Computed values

Q: What does DFT-PBEsol give for a neutral H interstitial in Ge9Si in R3m (40-atom cell, Si-rich)?
A: The formation energy is 1.3 eV.

Q: What does r2SCAN+D3(BJ) give for neutral interstitial B (B_i) in half-Heusler BiPtLa (24-atom supercell, elemental reference states) (remark: doubtful: it includes the strain energy of another functional's geometry)?
A: The formation energy is 3.4 eV.

Q: What does DFT-PBEsol give for a neutral Pd antisite on the Si site (Pd_Si) (next to 4 Pd and 5 Pt) in orthorhombic PdPtSi in Amm2 (36-atom supercell, elemental reference states)?
A: The formation energy is 2.8 eV.

Q: What does DFT-PBE give for a neutral vacant Se site (Va_Se) (next to 3 Ta) in hexagonal TaVSe4 in P-6m2 (24-atom supercell, elemental reference states) (remark: doubtful: it includes the strain energy of another functional's geometry)?
A: The formation energy is 2.3 eV.

Q: What does DFT (LDA) give for a neutral Al antisite on the P site (Al_P) in tetragonal AlPS4 in I-4 (30-atom supercell, elemental reference states) (remark: doubtful: it includes the strain energy of another functional's geometry)?
A: The formation energy is 0.6 eV.

Q: What does SevenNet-l3i5+D3(BJ) (machine-learned potential) give for a neutral N vacancy (site 6 of 8) in SiGe5N8 in Pm (28-atom cell, from the pure elements)?
A: The formation energy is 2.8 eV.

Task: estimate the PET-OMat-S+D3(BJ) (machine-learned potential) result for a neutral vacant vanadium site (Va_V) (site 1 of 3) in monoclinic V3Ga3N8 in Pm (28-atom supercell, elemental reference states).
Answer: formation energy 7.8 eV

Q: What does PET-OMat-S (machine-learned potential) give for a neutral vacant In site (Va_In) (site 2 of 3) in trigonal ordered In0.5Ga0.5N in P3m1 (36-atom supercell, elemental reference states)?
A: The formation energy is 5.9 eV.

Task: estimate the SevenNet-0 (machine-learned potential) result for a neutral Al vacancy (site 3 of 5) in GaAl5P6 in Cm (36-atom cell, from the pure elements).
Answer: formation energy 3.3 eV

Task: estimate the DFT-PBE result for a neutral Si antisite on the Sn site (Si_Sn) in tetragonal SnMg2SiN4 in I-4 (40-atom supercell, elemental reference states).
Answer: formation energy -2.8 eV

Q: What does DFT-r2SCAN give for neutral interstitial Cu (Cu_i) in trigonal ordered InAs0.5Sb0.5 in P3m1 (36-atom supercell, elemental reference states) (remark: doubtful)?
A: The formation energy is 1.3 eV.

Task: estimate the DFT-PBE result for a neutral Y vacancy in M'-YTaO4 in P2/c (24-atom cell, from the pure elements).
Answer: formation energy 14.2 eV

Q: What does DFT-PBE give for a neutral C interstitial in Hf2TiC3 in P-3m1 (24-atom cell, from the pure elements) (remark: doubtful: it includes the strain energy of another functional's geometry)?
A: The formation energy is 3.0 eV.

Task: estimate the SevenNet-0 (machine-learned potential) result for a neutral In vacancy in CuPt-ordered InGaSb2 in R3m (28-atom cell, from the pure elements).
Answer: formation energy 1.2 eV

Q: What does DFT-PBEsol give for a neutral vacant Si site (Va_Si) in hexagonal ordered Ge0.75Si0.25 in P6_3mc (32-atom cell, Ge-rich growth conditions) (remark: doubtful: it includes the strain energy of another functional's geometry)?
A: The formation energy is 1.9 eV.

Q: What does DFT-PBE give for a neutral vacant Ge site (Va_Ge) in monoclinic ordered Ge0.5Si0.5O2 in P2/c (24-atom supercell, elemental reference states)?
A: The formation energy is 9.8 eV.